Calculated properties

Crystal; Space group; Case; Functional; Remark; Result
amorphous In-Ga-Zn-O (In:Ga:Zn = 2:1:2); -; "O atom (bonded to 3 In and 1 Ga; to 2 In and 1 Ga without the defect; 3.21 Å from the defect) at an O vacancy (charge 0; the missing O was bonded to 2 In, 1 Ga and 1 Zn; nearest metals Zn at 1.5 Å, Ga at 1.6 Å, In at 2.7 Å, In at 2.7 Å and Zn at 3.2 Å)"; HSE06 on r2SCAN geometries; "such values missed their lab check; a learned potential made the glass"; oxygen-17 quadrupolar coupling C_Q 3.32 MHz
zinc-blende ZnSe; F-43m; Li on Zn's site next to Li on Zn's site, charge 0, atom: Li with 4 Se at 2.37 to 2.52 Å, part of the defect; PBEsol ΔSCF on r2SCAN geometries; such values missed their lab check, which had only other elements; Li 1s core-level binding energy shift relative to substitutional Li on the Zn site in charge state -1 0.66 eV
isolated slab with 8 metal-atom layers built from bulk P42/nmc Hf0.5Zr0.5O2 in the (112) orientation; -; indexed on a 3.6 × 3.6 × 5.2 Å cell, Hf and Zr in alternate planes, with 1 HCl taken up on each face per 37 Å² cell; LDA on r2SCAN+rVV10 geometries; "not checked against measurements; it may have no barrier to the lower form; sensitive to the arrangement of H; only metastable"; absolute vacuum-level difference between the two surfaces 0.14 eV
tetragonal ordered Mg0.5Zn0.5Se; P-4m2; W_i center, an ordered alloy; r2SCAN+rVV10 with HSE06 band edges; a lower state may be missing; "zero-phonon transition energy for hole capture by the q = +1 defect 1.72 eV; lattice reorganization energy λ (h⁺ capture, initial q = +1) 0.38 eV; ⟨ħω⟩ (h⁺ capture, initial q = +1) 23 meV; Huang–Rhys factor S (lower bound, hole capture, q = +1) 16.6; classical barrier for nonradiative hole capture in charge state +1 1.20 eV; luminescence band width at room temperature for capture of a hole by the defect with charge +1 0.34 eV"
Si-terminated CoSi2(111) with 6.1 Si per nm² preadsorbed plus adsorbed atomic H; -; 1.49 nm² cell; RPBE//rev-vdW-DF2; "the same calculation in rev-vdW-DF2 missed its lab check on clean surfaces; the surface itself rearranges"; H2(g)-referenced formation energy -0.43 eV
aqueous cleavage of the Ge-Ge bond of GeH-Ge at a corner of a ten-atom cage cut from germanium and capped with H, as on a (111) face (a cluster model of germanium) by F⁻; -; 3 further explicit waters, etchant at 1 mol/L, direct path with no adduct; ωB97M-V/SMD//B3LYP-D4; "this method missed its lab check; ωB97M-V's barriers for Ge and SiGe are far above those from measured etch rates"; "ΔE‡_elec(gas) contribution to ΔG‡ (25 °C) 8.4 kJ/mol; implicit-solvent correction to the activation free energy at 25 °C 103.5 kJ/mol; ZPE contribution to ΔG‡ at 25 °C -9.3 kJ/mol; thermal enthalpy part of the Gibbs energy barrier at 25 °C 0.4 kJ/mol; −TΔS‡ at 25 °C 57.2 kJ/mol"
Pca2_1 HfO2 (111) slab in vacuum (6 cation layers); -; polar axis c, with 1 × (OH⁻ added on the positive face and H⁺ added on the negative face), doped with 2 Y for Hf and 1 O vacancy per 45 Å² cell, dopants in the outermost cation layer at the polarization's negative face; r2SCAN on r2SCAN+rVV10 geometries; "not checked against measurements; includes a lasting rearrangement of the host"; doping reaction energy (reactant: bixbyite Y2O3, by-product: monoclinic HfO2) -0.471 eV per Y
amorphous In-Ga-Zn-O (In:Ga:Zn = 1:3:6); -; "O atom (of a hydroxyl; neighbours Ga at 1.93 Å (which has 4 O), Ga at 1.98 Å (4 O); H at 0.975 Å; 0.98 Å from the defect) at interstitial H (charge +1; as a hydroxyl; nearest metals Ga at 2.4 Å, Ga at 2.5 Å, Zn at 2.8 Å, In at 3.4 Å and Zn at 3.5 Å)"; r2SCAN with a full core hole; "such values missed their lab check; a learned potential made the glass"; "E_onset(with defect) − E_onset(without defect) for the same atom's O K-edge absorption 2.34 eV; centre-of-gravity shift of the O K-edge absorption spectrum with respect to the same atom in the defect-free cell 1.16 eV"
Sr-Ti co-doped wurtzite GaN with 25% Sr and 25% Ti on the cation sites; -; stress-free, one quasi-random Ga24Sr12Ti12N48 cell; PBEsol; not checked against measurements; k_t^2 5.2 %
Rh_3 cluster on the clean m-WO3(001) surface; -; lowest form found, unreacted with the surface; rev-vdW-DF2; "the same calculation in r2SCAN+rVV10 missed its lab check; the flat form isn't level"; "binding energy per atom relative to isolated adatoms (positive = bound) 0.37 eV; energy per atom relative to the bulk metal 2.36 eV; cohesive energy per atom of the adsorbed cluster, including its bonding to the surface, vs. free atoms (positive = bound) 3.75 eV"
HBr* dissociation to Br* + H* on Si-terminated tetragonal WSi2(112) at a preadsorbed Br density of 6.4 nm⁻²; -; 1.24 nm² cell; r2SCAN+rVV10//rev-vdW-DF2; "the same calculation in rev-vdW-DF2 missed its lab check on clean surfaces' barriers; the surface itself rearranges; the layer has a lower arrangement that the search missed"; activation energy from the adsorbed reactant 0.51 eV
gaseous NbCl5(C2H4)⁻; -; doublet, anion of: pentachloro(ethylene)niobium; ωB97X-D3(BJ); -; "Hirshfeld charge q(Nb) 0.57 e; Hirshfeld q_min(Cl) -0.35 e; most positive Hirshfeld charge on a single Cl atom -0.27 e; Hirshfeld group charge of the ethene (C2H4) moiety -0.04 e; Hirshfeld spin population on the Nb atom 0.77; lowest Hirshfeld atomic spin density among the Cl atoms 0.00"